Tl2UTe2Br2 (space group P-1) | r2SCAN+rVV10 | hole DOS mass m<sub>dh</sub>: 7.3 m_0 | effective DOS N<sub>v</sub> (T = 300 K): 4.9e+20 cm⁻³ | spacing between the uppermost valence band and the next one of like spin: 0.00 eV
MoCo<sub>3</sub>Ga<sub>2</sub> (space group P4/mmm, tetragonal) | r²SCAN | net magnetic moment μ: 0.00 μB/atom
Fe<sub>2</sub>ZnGa (space group P4/mmm, tetragonal) | r²SCAN | elastic stiffness constant C<sub>11</sub>: 161 GPa | elastic stiffness constant C<sub>12</sub>: 152 GPa | elastic stiffness constant C<sub>13</sub>: 105 GPa | elastic stiffness constant C<sub>33</sub>: 202 GPa | elastic stiffness constant C<sub>44</sub>: 78.3 GPa | elastic stiffness constant C<sub>66</sub>: 131 GPa
Ni<sub>5</sub>Al (space group P-62m, hexagonal) | r²SCAN | partial DOS of Ni 3d states at E<sub>F</sub> per eV and Ni atom: 1.11 | partial DOS of Al 3p states at E<sub>F</sub> per eV and Al atom: 0.24
TiAuSi2 (space group Cmcm) | r²SCAN | plasma energy ħω_p: 3.63 eV | Fermi velocity v<sub>F</sub> (rms): 4.15 ×10⁵ m/s | electrical resistivity times electron MFP: 18.8 ×10⁻¹⁶ Ω m² | ħω_p,min: 2.97 eV | highest plasma frequency ω<sub>p</sub> in any direction: 4.06 eV | ρ × λ (best axis): 16.0 ×10⁻¹⁶ Ω m²
Nb<sub>5</sub>GaAs<sub>2</sub> (space group I4/mcm, tetragonal) | r²SCAN | abs. cross section per particle volume (small sphere in water, 400–700 nm): 12 μm²/μm³ | abs. cross section per particle volume (small sphere in water, 700–1350 nm): 3.9 μm²/μm³
K<sub>2</sub>NaTlF<sub>6</sub> (space group Fm-3m, cubic) | r2SCAN + spin-orbit coupling | spin-orbit-induced spin splitting in the valence band: 0.00 meV | linear-in-k valence-band spin-splitting parameter: 0.00 eV Å | spin splitting of the conduction band: 0.00 meV | SOC-induced spin-splitting parameter α (conduction band): 0.00 eV Å
C<sub>2</sub>H<sub>3</sub>MnN<sub>9</sub>O (space group P2<sub>1</sub>/c, monoclinic) | r2SCAN+rVV10 shifted to the HSE06 gap | real part of the refractive index at 589 nm with the electric field 19° off the a axis: 1.60 | b-axis refractive index at 589 nm: 1.90 | principal refractive index at 589 nm (axis inclined 45° to c): 1.93
Fe<sub>2</sub>Pd<sub>6</sub>Ge (space group Fmmm, orthorhombic) | r²SCAN | plasma energy ħω_p: 4.69 eV | Fermi velocity v<sub>F</sub> (rms): 5.30 ×10⁵ m/s | electrical resistivity times electron MFP: 13.9 ×10⁻¹⁶ Ω m² | ħω_p,min: 4.55 eV | highest plasma frequency ω<sub>p</sub> in any direction: 4.76 eV | ρ × λ (best axis): 12.5 ×10⁻¹⁶ Ω m²
Y<sub>2</sub>Au<sub>2</sub>Al<sub>3</sub> (space group C2/m, monoclinic) | r²SCAN | elastic stiffness constant C<sub>11</sub>: 177 GPa | elastic stiffness constant C<sub>12</sub>: 73.0 GPa | elastic stiffness constant C<sub>13</sub>: 52.1 GPa | elastic stiffness constant C<sub>22</sub>: 176 GPa | elastic stiffness constant C<sub>23</sub>: 76.5 GPa | elastic stiffness constant C<sub>33</sub>: 165 GPa
FeRhIrZn (space group F-43m, cubic) | r²SCAN | magnetic moment at the Fe site: 3.37 Bohr magnetons | magnetic moment at the Rh site: 0.57 Bohr magnetons | magnetic moment at the Ir site: 0.51 Bohr magnetons
BaLa<sub>3</sub>Se<sub>4</sub> (space group P6<sub>3</sub>/mmc, hexagonal) | r2SCAN+rVV10 | interband ε<sub>2</sub> at 3 eV: 1.2 | interband ε<sub>2</sub> at 5 eV: 7.4
vacancy-ordered double perovskite Cs2HfBr6 (space group Fm-3m) | HSE06 | calculated band gap: 4.38 eV
Pt2Zn3Sn2 (space group P63/mmc) | r²SCAN | interband ε<sub>2</sub> at 3 eV: 13 | interband ε<sub>2</sub> at 5 eV: 7.0
NaYGe<sub>2</sub>O<sub>6</sub> (space group C2/c, monoclinic) | r2SCAN shifted to the HSE06 gap | threshold energy for direct absorption of 1 per micrometer: 5.71 eV | calculated absorption onset energy minus bandgap: 0.28 eV | threshold energy for direct absorption of 10 per micrometer: 6.39 eV | 589 nm absorption coefficient due to k-conserving transitions: 0.00 per μm | ideal solar cell efficiency for a 0.5 μm thick absorber with direct absorption only: 0.0 %
Rb<sub>2</sub>Sn<sub>4</sub>O<sub>7</sub> (space group P-1, triclinic) | r²SCAN | avg. Bader vol. (Rb): 24.4 Å^3 | avg. Bader vol. (Sn): 18.3 Å^3 | avg. Bader vol. (O): 15.3 Å^3